{"formula": "CCC adsorbed on CoAl(110) exposing both Al and Co atoms", "xc": "rev-vdW-DF2", "remark": "this method missed its lab check; the program warned about an electronic state", "formation energy (against CH4(g) and H2(g)) [eV]": 4.99}
{"formula": "CH3C(C)CHC adsorbed on Ru(0001) precovered with 11.8 O per nm²", "case": "1.02 nm² cell", "xc": "r²SCAN+rVV10//rev-vdW-DF2", "remark": "the same calculation in rev-vdW-DF2 missed its lab check on clean surfaces", "formation energy (against CH4(g) and H2(g)) [eV]": 6.30, "change in adsorption energy from the clean surface (positive if weaker) [eV]": 2.04}
{"formula": "CHC(C)CH/Mo(111)", "xc": "rev-vdW-DF2", "remark": "this method missed its lab check", "formation energy (against CH4(g) and H2(g)) [eV]": 3.41}
{"formula": "cyclo[CH2CH2CH2CH2CH] adsorbed on Mo/N-terminated β-Mo2N(001)", "xc": "rev-vdW-DF2", "remark": "this method missed its lab check", "formation energy (against CH4(g) and H2(g)) [eV]": 3.09}
{"formula": "an O vacancy near the interface of amorphous Al2O3 on amorphous InGaZn4O7", "case": "4.1 Å into the amorphous Al2O3 from interface 1, at a site bonded to 3 Al, Fermi level at the VBM of amorphous InGaZn4O7, against O2 molecules", "xc": "r2SCAN", "remark": "one site in one model; not checked against measurements", "formation energy (charge +1) [eV]": 3.87}
{"formula": "CHC(C)O on Rh(211) with 16.9 preadsorbed O atoms per nm²", "case": "1.07 nm² cell", "xc": "r²SCAN+rVV10//rev-vdW-DF2", "remark": "the same calculation in rev-vdW-DF2 missed its lab check on clean surfaces; the surface itself rearranges; the layer rearranges into a higher form than its reference, and a lower one may exist; an adsorbed state may be short-lived; the layer has a lower arrangement that the search missed; may include a further rebuilding of the surface; the layer is metastable; the slab's lower magnetic state isn't used", "formation energy (against CH4(g), H2O(g) and H2(g)) [eV]": 5.65, "change in adsorption energy from the clean surface (positive if weaker) [eV]": 1.88}
{"formula": "molecule of N2 occupying an interstice of a low-density amorphous InGaZnO4 network (mass density 4.75 g/cm³)", "case": "at a site beside a void where it rests at charge 0 as an N2 molecule, with N bonded to no metal, and N bonded to Zn at 2.39 Å, Fermi level at the conduction band minimum, against N2 gas", "xc": "r2SCAN", "remark": "a learned potential made the glass; not checked against measurements; without dispersion; one site in one model", "formation energy (charge 0) [eV]": -0.22}
{"formula": "Ir(cyclo[CCH2CH2CHCHCH2CH2CH])(MeCp) adsorbed on Ir(111) precovered with 5.0 O per nm²", "case": "1.61 nm² cell", "xc": "RPBE//rev-vdW-DF2", "remark": "the same calculation in rev-vdW-DF2 missed its lab check on clean surfaces", "formation energy (against Ir(s), CH4(g) and H2(g)) [eV]": 17.48, "change in adsorption energy from the clean surface (positive if weaker) [eV]": 0.99}
{"formula": "SiBrCH3 on Si-terminated hexagonal MoSi2(10-11)", "xc": "r²SCAN+rVV10//rev-vdW-DF2", "remark": "the same calculation in rev-vdW-DF2 missed its lab check; some starts fell apart, so it may be short-lived", "formation energy (against CH4(g), SiH4(g), HBr(g) and H2(g)) [eV]": -1.69}
{"formula": "CH2CHCHCH adsorbed on Si-terminated TiSi2(111) (Strukturbericht C54)", "xc": "r²SCAN+rVV10//rev-vdW-DF2", "remark": "the same calculation in rev-vdW-DF2 missed its lab check; the surface itself rearranges", "formation energy (against CH4(g) and H2(g)) [eV]": 4.36}
{"formula": "single O2 molecule in an interstitial position in amorphous 1:5 Ga-Zn oxide", "case": "at a site beside a void where it rests at charge 0 as a triplet O2 molecule, with O bonded to Zn at 2.40 Å, and O bonded to no metal, Fermi level at the conduction band minimum, against O2 gas", "xc": "HISS", "remark": "a learned potential made the glass; not checked against measurements, and a related check on crystals missed; without dispersion; one site in one model", "formation energy (charge 0) [eV]": 0.86, "formation energy (charge -1) [eV]": -0.74, "formation energy (charge -2) [eV]": -1.92}
{"formula": "Cl on O's site in amorphous In-Zn oxide (In:Zn = 1:5)", "case": "at an O site originally bonded to Zn at 1.96 Å, Zn at 1.99 Å, Zn at 2.01 Å, Zn at 2.09 Å, Fermi level at the conduction band minimum, against ½Cl2 and ½O2", "xc": "HSE06 (relaxed in HSE06)", "remark": "a learned potential made the glass; not checked against measurements; one site in one model", "formation energy (charge +1) [eV]": 1.55}